Q: What does r²SCAN with semicore states give for the 24 Zn atoms in low-density non-crystalline InGaZnO4 (mass density 5.24 g/cm³) (quenched, defect-free, sample ID 4) (remark: such values missed their lab check; a learned potential made the glass)?
A: The absolute zinc-67 quadrupolar coupling C_Q averaged over all zinc atoms is 25.4 MHz and the magnitude of the ⁶⁷Zn quadrupole coupling constant C_Q averaged over the 21 atoms with 4 O nearest neighbors is 22.5 MHz.